Calculated properties

Task: estimate the PBEsol result for Ga substituting for Ge in alpha-cristobalite GeO2 [P41212] (12.5% Ga).
Answer: total magnetization of the cell 1 μ_B and max. atomic spin moment m_s 0.157 μ_B

Task: estimate the PBE result for La substituting for Ba in BaMn2Sb2 [I4/mmm] (1 in 5) (remark: doubtful).
Answer: total magnetization of the cell 0.338 μ_B and max. atomic spin moment m_s 3.652 μ_B

Task: estimate the PBE result for S substituting for As (site 3 of 3) in Al6PAs3Sb2 [P1] (1 in 6) (remark: doubtful).
Answer: total magnetization of the cell 0.099 μ_B and max. atomic spin moment m_s 0.006 μ_B

Q: What does r2SCAN give for Au incorporated on the Cd sublattice (Au(Cd)) (site 1 of 2) in ZnCdS2 [P3m1] (with 25% gold) (remark: doubtful)?
A: The total magnetization of the cell is 0.237 μ_B and the max. atomic spin moment m_s is 0.093 μ_B.

Task: estimate the revPBE+D3 result for Ga incorporated on the Mg sublattice (Ga(Mg)) (next to 1 Se and 3 Te) in Mg3SeTe2 [P6_3mc] (substitution level 1/18) (remark: doubtful).
Answer: total magnetization of the cell 0.333 μ_B and max. atomic spin moment m_s 0.087 μ_B

Q: What does PBE give for Si incorporated on the N sublattice (Si(N)) in Al3NO3 [R-3m] (substitution level 1/4) (remark: doubtful)?
A: The total magnetization of the cell is 0.120 μ_B and the max. atomic spin moment m_s is 0.024 μ_B.

Task: estimate the PBEsol result for a neutral missing As atom (v(As)) (next to 2 Ga and 2 In) in AlGa2InAs4 [P-4m2] (64-site supercell) (remark: doubtful: the moment doesn't fit the electron count, so bands are partly filled on this k-mesh).
Answer: total magnetization of the cell 0.643 μ_B and max. atomic spin moment m_s 0.044 μ_B

Q: What does PBE+D3(BJ) give for P incorporated on the S sublattice (P(S)) (site 3 of 4) in ZrHfS4 [P-3m1] (substitution level 1/24) (remark: doubtful)?
A: The total magnetization of the cell is 0.113 μ_B and the max. atomic spin moment m_s is 0.018 μ_B.

Task: estimate the PBE+D3 result for P incorporated on the S sublattice (P(S)) (site 3 of 3) in Hg6S3Se2Te [P3m1] (with 8.33% phosphorus) (remark: doubtful).
Answer: total magnetization of the cell 0.001 μ_B and max. atomic spin moment m_s 0.000 μ_B

Q: What does PBEsol give for a neutral missing Sc atom (v(Sc)) (site 3 of 3) in AlGaSc3N5 [Cm] (30-site supercell) (remark: doubtful)?
A: The total magnetization of the cell is 0.123 μ_B and the max. atomic spin moment m_s is 0.024 μ_B.

Q: What does PBE+D3(BJ) give for Sb incorporated on the Sn sublattice (Sb(Sn)) in SnTiS4 [P3m1] (substitution level 1/4) (remark: doubtful: the moment doesn't fit the electron count, so bands are partly filled on this k-mesh)?
A: The total magnetization of the cell is 0.652 μ_B and the max. atomic spin moment m_s is 0.087 μ_B.

Task: estimate the MS2 result for Au incorporated on the Mg sublattice (Au(Mg)) (site 1 of 2) in NbAlMg2O6 [R3] (with 25% gold).
Answer: total magnetization of the cell 1 μ_B and max. atomic spin moment m_s 0.482 μ_B

Task: estimate the PBE result for a neutral missing Co atom (v(Co)) (14-fold site) in Co2Sr2O5 [P4/mmm] (36-site supercell).
Answer: total magnetization of the cell 20.12 μ_B and max. atomic spin moment m_s 2.313 μ_B

Task: estimate the PBE+D3(BJ) result for Sb incorporated on the S sublattice (Sb(S)) (site 2 of 2) in PtSnS2Se2 [P3m1] (substitution level 1/8) (remark: doubtful).
Answer: total magnetization of the cell 0.415 μ_B and max. atomic spin moment m_s 0.026 μ_B

Q: What does r2SCAN give for a neutral native Zr interstitial (Zr(i)) in zinc-blende ZrC [F-43m] (32-site supercell)?
A: The total magnetization of the cell is 3.998 μ_B and the max. atomic spin moment m_s is 0.281 μ_B.

Q: What does BLYP+D3(BJ) give for a neutral missing Zn atom (v(Zn)) in ZnO [P4_2/mnm] (biaxially strained by +3% in the (001) plane, cell of 32 atoms) (remark: doubtful: the moment doesn't fit the electron count, so bands are partly filled on this k-mesh)?
A: The total magnetization of the cell is 1.698 μ_B and the max. atomic spin moment m_s is 0.270 μ_B.